We ran transition-state theory on HSE06-D3(BJ)//r²SCAN+rVV10 with a ωB97M-V cluster correction on the etch step (*O)3Si(CH3) + HCl(g) → (*O)3SiCl + CH4(g) (HCl replacing CH3) on α-cristobalite SiO2(101) with 4.9 Si-CH3 per nm² (in-plane cell area of 1.63 nm²) (remark: r2SCAN+rVV10 missed its lab check on barriers) and found that its log₁₀ of the barrier-crossing rate (s⁻¹ per free site) from the gas phase at 25 °C and 1 Torr is -28.9, its log₁₀ of the barrier-crossing rate (s⁻¹ per free site) from the gas phase at 250 °C and 1 Torr is -15.3, its log₁₀ of the barrier-crossing rate (s⁻¹ per free site) from the gas phase at 600 °C and 1 Torr is -8.0, its log10 of the rate constant in s⁻¹ for reaction from the adsorbed state at 25 °C is -23.8, its log10 of the rate constant in s⁻¹ for reaction from the adsorbed state at 250 °C is -8.4 and its log10 of the rate constant in s⁻¹ for reaction from the adsorbed state at 600 °C is -0.2.
We ran harmonic transition-state theory on RPBE//rev-vdW-DF2 on the fragmentation of adsorbed CH2CH into CH2 and CH adspecies on Al-terminated RuAl(100) and found that its decadic logarithm of the forward rate coefficient in s⁻¹ at 200 °C is -11.0, its decadic logarithm of the forward rate coefficient in s⁻¹ at 300 °C is -7.0, its decadic logarithm of the forward rate coefficient in s⁻¹ at 400 °C is -4.2 and its log10 of the reverse rate coefficient in s⁻¹ per surface site at 300 °C, for unit coverages of the reacting species is 0.4.
We ran HSE06 on r²SCAN geometries on an In atom (neighbours O at 2.07, 2.12, 2.23 and 2.31 Å; H at 1.83 Å; nearest metal Zn at 3.17 Å; 1.83 Å from the defect) at an O vacancy holding one H (charge +1; as H on metal; the missing O was bonded to 3 In; nearest metals In at 2.1 Å, In at 2.1 Å, In at 2.6 Å, In at 3.3 Å and Zn at 3.5 Å) in amorphous 2:1:2 indium-gallium-zinc oxide (remark: such values missed their lab check, which had only other elements; a learned potential made the glass) and found that its ¹¹⁵In C_Q is 237 MHz and its η (EFG) is 0.80.
When a N3≡Ga• dangling bond near the SiO2/GaN polar-face interfaces (0.7 Å into the GaN from interface 1, the Ga face, (0001), of GaN against SiO2, total charge 0, reaction: Ga• + H2 → Ga-H + H) is calculated with LC-ωPBE (remark: one path at one site in one model; the released atom ends up bonded, not free; not checked against measurements), the energy of the reaction-path end point relative to the neutral dangling bond and H2 at infinite separation is 0.45 eV and the reaction energy for infinitely separated reactants and products is 1.00 eV.
When atomic Cl adsorbed on Cu(100), with half a layer of Cl in fourfold hollows (c(2×2)) (θ = 0.99 nm⁻²) is calculated with rev-vdW-DF2, the closest bonding distance of adsorbate Cl to surface Cu is 2.38 Å.
When the reaction Ti* + 4 F* + 2 Sn(acac)2(g) → Ti vacancy + TiF2(acac)2(g) + 2 SnF(acac)(g) at a top Ti atom (originally bonded to 4 O and 2 F) on fluorinated anatase TiO2(101) (10.3 F nm⁻²) (cell area 1.16 nm²) is calculated with RPBE//r²SCAN+rVV10 (remark: r2SCAN+rVV10 missed its lab check on which materials etch), the overall reaction energy per removed atom is 0.75 eV.
We ran PBEsol on rescaled r²SCAN geometries on an unsupported 0.8-nm-thick nanosheet with (100) faces, made of cubic Al in Fm-3m (thickness of 4 atomic planes) (remark: this method missed its lab check on elements' work functions) and found that its Φ is 4.34 eV.
We ran r²SCAN+rVV10 on one CH4 molecule in amorphous hydrogenated carbon (a-C:H) containing 36 at.% hydrogen (C96H54 model) (at one cell's bottleneck, in a ring of 17 C atoms, centred 1.57 Å from the nearest atom of the undisturbed glass, closest contact H to H 1.51 Å, at the transition state) (remark: the glass is a bond-switching model; a lower path may be missing) and found that its 13th highest harmonic normal-mode frequency of the gas species with the glass network fixed is 230 cm⁻¹ and its 14th highest harmonic normal-mode frequency of the gas species with the glass network fixed is 160 cm⁻¹.
We ran PBE0-D3(BJ) on r²SCAN+rVV10 geometries on the reaction Si-C + HF → Si-F + H-C of one molecule with one Si-C bond in organosilicate glass (SiCOH) with CH2 as a quarter of its bridges (modelled as Si32C16O48H32) (at one 1.85 Å bond picked as typical, with the attacked Si bonded to 2 O and 2 C, and the leaving C to 2 H and 2 Si at angles of 105°, 109° and 118° to the bond) (remark: not checked against measurements; the glass is a bond-switching model) and found that its reactant complex energy with respect to the isolated molecule and the empty glass is -0.45 eV.
We ran DFT (r2SCAN) on a free-standing 0.81 nm diameter [100] nanowire of NbAs in I41md (10 atoms per repeat, as Nb5As5, 300 K, current along the wire) (remark: not checked against measurements; very sensitive to the Fermi level) and found that its Sharvin conductance at a Fermi-level offset of -0.2 eV is 2.24 G₀, its Sharvin conductance at a Fermi-level offset of -0.1 eV is 2.01 G₀, its Sharvin conductance at a Fermi-level offset of +0.1 eV is 3.77 G₀ and its Sharvin conductance at a Fermi-level offset of +0.2 eV is 3.97 G₀.
When the Ga_Si-N_Si associate in Si (charge 0, atom: Ga with 3 Si at 2.37 to 2.38 Å and 1 N at 2.93 Å, part of the defect) is calculated with PBEsol ΔSCF on r²SCAN geometries (remark: such values missed their lab check, which had only other elements; one k-point can split like atoms by about 0.3 eV), the Ga 2p core-level binding energy shift relative to substitutional Ga on the Si site in charge state -1 is 1.09 eV.
We ran r²SCAN-D4/SMD//B3LYP-D4 with 12 explicit outer waters on the proton dissociation step [Bi(OH)(H2O)5]^2+ <=> [Bi(OH)2(H2O)4]^+ + H^+ in water (remark: the same calculation in ωB97M-V/SMD missed its lab check; the method's mean absolute error on like measurements is 2.6 log units) and found that its dissociation constant (pKa, 25 °C) is 0.7.
When the gas-phase reaction SiCl(CH3)3 + cyclo[OSiH2OSiH2OSiH2OSiH2] → Si(CH3)3(OSiH2OSiH2OSiH2OSiH2Cl) (second reactant: a molecular model of a siloxane ring of four Si; surface modeled: silica) is calculated with PW6B95-D3(BJ)//ωB97X-D3(BJ) (remark: not checked against measurements), the activation enthalpy at 298 K relative to the separated reactants on the singlet surface is 123.3 kJ/mol.
We ran r²SCAN + Landauer transport on the CsCl-type NiAl Σ5(210)[001] STGB decorated with N interstitials (1.36 at/nm² of solute) (remark: this method missed its lab check on pure metals' clean boundaries; may not be converged) and found that its increase in resistance-area product over the clean boundary is 0.101 fΩ m², its RA product is 0.918 fΩ m², its mean probability of electron backscattering at the interface is 48.3 % and its Landauer conductance per unit area is 0.5259 ×10¹⁵ S/m².
We ran RPBE//rev-vdW-DF2 on the reaction ScCp2Cl* + Al(N(CH3)2)2* → ScCp2* + Al(N(CH3)2)2Cl* on Al/Sc-terminated Al3Sc(111) and found that its energy barrier measured from the isolated adsorbed reactants is 1.16 eV.
We ran r²SCAN on r²SCAN+rVV10 geometries on a surface Co atom (bonded to 7 Si, and to Al of the adsorbate; 0.6 Å below the adsorbate-free surface's top heavy atom) beside reacted AlMe2(OiPr) (split into C4H10AlO (on Co and Si) and CH3 (on Si)) on CoSi2(111) without adsorbates, its outer trilayer consisting of one Co plane between two Si planes (θ = 0.91 nm⁻²) (remark: other products may be lower) and found that its ground-state q_Bader(Co) is -1.65 e and its final-state partial charge on Co from Bader analysis, including the charge of the core hole is -1.23 e.
We ran DFT (r2SCAN) on wurtzite GaN doped with 8.33% Y on the cation sites (film orientation (0001), biaxial strain -3%, one Ga44Y4N48 SQS, switching path: uniform, via layered hexagonal) and found that its switched charge density along c divided by two (Ps) is 140.0 μC/cm2.
When Y_Al in alpha-Al2O3 (N↑ − N↓ equivalent to 1 μB at q = +1 and 0 μB at q = 0) is calculated with DFT (r2SCAN) (remark: one charge would lose its carrier to a band; depends on the cell's size; from an extrapolated curve; such barriers missed their lab check, and real ones can be far lower), the classical barrier to hole trapping by the defect in charge state 0, from configuration-coordinate curves is 0.16 eV and the Marcus barrier for valence-band hole capture by the 0 charge state is 0.16 eV.
When CH3CH2I on Co(0001) is calculated with rev-vdW-DF2 (remark: this method missed its lab check on binding energies), the harmonic-oscillator adsorption free energy at 10 Pa, 200 °C is 0.14 eV, the harmonic-oscillator adsorption free energy at 10 Pa, 300 °C is 0.38 eV and the harmonic-oscillator adsorption free energy at 10 Pa, 400 °C is 0.62 eV.
When SiF2(CH3)2 on Ru(0001) is calculated with r²SCAN+rVV10//rev-vdW-DF2 (remark: the same calculation in rev-vdW-DF2 missed its lab check on binding energies), the harmonic-oscillator adsorption free energy at 10 Pa, 200 °C is 0.59 eV, the harmonic-oscillator adsorption free energy at 10 Pa, 300 °C is 0.82 eV and the harmonic-oscillator adsorption free energy at 10 Pa, 400 °C is 1.05 eV.
We ran harmonic transition-state theory on optB88-vdW//rev-vdW-DF2 on the reaction cyclo[CH2CH2CH2CHCHCH]* → chd* + H* on Si-terminated C54-TiSi2(111) (chd: 1,3-cyclohexadiene) (remark: the same calculation in rev-vdW-DF2 missed its lab check on barriers) and found that its decadic logarithm of the forward rate coefficient in s⁻¹ at 200 °C is 4.6, its decadic logarithm of the forward rate coefficient in s⁻¹ at 300 °C is 6.2, its decadic logarithm of the forward rate coefficient in s⁻¹ at 400 °C is 7.2 and its log10 of the reverse rate coefficient in s⁻¹ per surface site at 300 °C, for unit coverages of the reacting species is 9.3.
When tetragonal Cu2TlTe2 in I4/mmm (r2SCAN-relaxed structure) is calculated with r²SCAN with spin–orbit coupling + Boltzmann transport with a constant relaxation time (remark: the same calculation in r2SCAN missed its lab check on Hall coefficients for a constant mean free path; the mean Hall coefficient's sign depends on the scattering that is assumed; so anisotropic that a polycrystal's value can lie far from the mean), the ordinary RH at 295 K (H ∥ a, low-field limit, negative if electron-like) is -2.30 ×10⁻¹⁰ m³/C, the ordinary Hall coefficient R0 in the low-field limit (T = 295 K, H ∥ c, negative for electrons) is 2.58 ×10⁻¹⁰ m³/C and the orientationally averaged weak-field ordinary Hall coefficient at 295 K is -0.672 ×10⁻¹⁰ m³/C.
We ran scalar-relativistic PBE0 on a single gas-phase pair of neutral Sc and Pt atoms (lowest state found, referenced to the free atoms) (remark: not checked against measurements; lacks spin-orbit coupling, which matters here) and found that its interatomic potential energy U(r) at r = 1.6 Å is 2.763 eV, its interatomic potential energy U(r) at r = 1.8 Å is -2.549 eV and its interatomic potential energy U(r) at r = 2 Å is -4.311 eV.
When an O atom (bonded to 2 In, 1 Ga and 1 Zn; 3.21 Å from the defect) at an O vacancy (charge 0; the missing O was bonded to 2 In, 1 Ga and 1 Zn; nearest metals Zn at 1.5 Å, In at 1.9 Å, Ga at 2.1 Å, In at 3.0 Å and Ga at 3.6 Å) in InGaZnO4 quenched into the amorphous state at 3 K ps⁻¹ is calculated with DFT (r2SCAN) (remark: not checked against measurements; a learned potential made the glass; includes a lasting rearrangement of the glass; with the core hole its sign may differ), the O 1s binding energy shift without final-state effects, relative to the O average in the defect-free film is -0.31 eV and the O 1s binding energy shift in the initial-state approximation, relative to the same atom without the defect is -0.28 eV.
We ran r²SCAN with semicore states on the 18 Zn atoms in amorphous 1:2:1 indium-gallium-zinc oxide (quenched sample no. 1, free of defects) (remark: such values missed their lab check; a learned potential made the glass) and found that its mean absolute ⁶⁷Zn NQCC (C_Q) over all Zn nuclei is 25.8 MHz, its mean zinc-67 quadrupolar coupling magnitude C_Q for the 12 atoms with 4 oxygen nearest neighbours is 26.7 MHz and its mean zinc-67 quadrupolar coupling magnitude C_Q for the 6 atoms with 5 oxygen nearest neighbours is 24.2 MHz.
When monoclinic (P21/c) ZrO2 with Ce on 6.25% of the cation sites (clamped to the polar phase's (001) plane at 0% biaxial strain, in its own lowest orientation, one quasi-random Zr30Ce2O64 cell) is calculated with DFT (r2SCAN) (remark: not checked against measurements), the orientationally averaged static dielectric constant, clamped cell is 21.1, the static permittivity normal to the film at fixed strain, with its long axis along the film's normal and its twofold axis in the film's plane is 17.7, the average high-frequency dielectric constant ε∞ is 5.00, the minimum principal value of the static relative permittivity tensor at fixed strain is 17.4, the intermediate principal component of the static permittivity tensor (clamped) is 22.6 and the largest principal static relative permittivity ε^S is 23.3.
When C6H6 adsorbed on O-precovered Mo(110) with 10.7 O atoms per nm² (A = 1.12 nm²) is calculated with rev-vdW-DF2 (remark: the layer rearranges into a higher form than its reference, and a lower one may exist; the layer has a lower arrangement that the search missed), the shortest interfacial C–Mo bond, adsorbate C to surface Mo is 2.37 Å and the max. C-C bond length (adsorbate) is 1.46 Å.
When a Zn atom (bonded to 4 O; 2.44 Å from the defect) at interstitial H (charge -1; as a hydroxyl; nearest metals Ga at 2.4 Å, Zn at 2.4 Å, Ga at 2.6 Å, In at 2.8 Å and Zn at 2.9 Å) in amorphous 2:2:1 indium-gallium-zinc oxide is calculated with DFT (r2SCAN) (remark: such values missed their lab check; a learned potential made the glass; it may ionize in a larger cell; metals trap two of the electrons, and in HSE06 such forms are almost never as stable as charge +1), the zinc-67 quadrupolar coupling C_Q is 18.2 MHz and the η (EFG) is 0.77.
We ran PBE0-D3(BJ)/SMD//B3LYP-D4 with 12 explicit outer waters on the aqueous equilibrium [AlF3(H2O)3] + F⁻ ⇌ [AlF4(H2O)2]⁻ + H2O (remark: the same calculation in ωB97M-V/SMD missed its lab check; the method's mean absolute error on like measurements is 2.2 log units) and found that its common logarithm of the equilibrium binding constant at 25 °C is 2.6.
When a Ga vacancy with added 3 H near the interface of amorphous Al2O3 on amorphous InGa3Zn2O8 (2.2 Å into the amorphous InGa3Zn2O8 from interface 1) is calculated with TASK (remark: one site in one model; the glass itself may hold the carrier; includes a wider rearrangement of the stack; the same calculation in HSE06 missed its lab check), the thermodynamic charge-state transition energy (+3/+2) measured from the valence band top of amorphous InGa3Zn2O8 is 0.23 eV.
When tetragonal (P42/nmc) HfO2 with Si on 3.12% of the cation sites (stress-free, one quasi-random Hf31SiO64 cell) is calculated with HSE06 on r²SCAN+rVV10 geometries (remark: not checked against measurements), the highest occupied level relative to that of the polar Pca2_1 phase, aligned at the anions is -0.13 eV and the conduction band edge relative to that of the polar Pca21 phase, with levels aligned at the anions is 0.11 eV.
We ran r²SCAN+rVV10 on a freestanding (110)-oriented tetragonal HfO2 (P42/nmc) thin film with a thickness of 2 cation layers (orientation given in the axes of a 3.6 × 3.6 × 5.2 Å cell, both faces clean, constrained to its original symmetry) (remark: not checked against measurements; keeps its phase only while its symmetry is held) and found that its in-plane cation–anion polar displacement magnitude δ∥ at the film center is 0.131 Å and its absolute out-of-plane polar displacement of the cations with respect to the anions at mid-film is 0.000 Å.